PBE+D3(BJ) run on BaLaGaO4 (P212121), Cd substituting for Ga, 1 in 4 finished: net spin magnetization integrated over the cell = 1 μ_B, maximum spin magnetic moment on a single atom = 0.158 μ_B